Simulation summary

Formula; Symmetry; Case; Theory; Remark; Highest phonon wavenumber at q = 0 (without LO–TO splitting) [cm⁻¹]
Ga2Pt5Sc; I4/mmm, no. 139; -; PET-OMAD-S (machine-learned potential); without LO-TO splitting; 246
Lu2Ba2S5; Ima2, no. 46; -; SevenNet-0 (machine-learned potential); without LO-TO splitting; 354
CdGeCl6; R-3, no. 148; -; SevenNet-0+D3(BJ) (machine-learned potential); without LO-TO splitting; 320
ordered PbS0.25Se0.75; C2/m, no. 12; -; MACE-MPA-0 (machine-learned potential); without LO-TO splitting; 173
SrBrCl; Cmmm, no. 65; -; DFT (PBEsol); without LO-TO splitting; 218
Cu2AgPO4; I-42m, no. 121; -; DFT (PBEsol); without LO-TO splitting; 932
ordered AlP0.2Sb0.8; I-4, no. 82; -; PET-MAD-S 1.6 (machine-learned potential); without LO-TO splitting; 381
Fe6GaGe; P4/mmm; -; SevenNet-0 (machine-learned potential); without LO-TO splitting; 226
Cd3BeSeTe3; Amm2, no. 38; -; MACE-MPA-0+D3(BJ) (machine-learned potential); without LO-TO splitting; 460
Al3Co2Fe3; R3m, no. 160; -; MACE-MPA-0 (machine-learned potential); without LO-TO splitting; 340
BClBrI; P21/m, no. 11; -; PET-MAD-S 1.6+D3(BJ) (machine-learned potential); without LO-TO splitting; 872
C3H12GaN; R3m, no. 160; at p = 4 GPa; PET-MAD-S 1.6+D3(BJ) (machine-learned potential); without LO-TO splitting; 3126
Mg2Pb2SeTe3; P-4m2, no. 115; -; PET-OMAD-S (machine-learned potential); without LO-TO splitting; 248
CaAsP2; P-1, no. 2; -; DFT (PBEsol); "doubtful: it relaxed to a cell whose proportions differ from the given one's by over 8%; without LO-TO splitting"; 444
Bi2Pb2NaRb; P3m1, no. 156; -; PET-OMat-S (machine-learned potential); without LO-TO splitting; 127
AuSbO2; R-3m; -; AM05; without LO-TO splitting; 575